Calculated properties

Ga3BP4 (I-42m), at 12 gigapascals by GFN1-xTB (tight binding) → volume 17.5 Å³/atom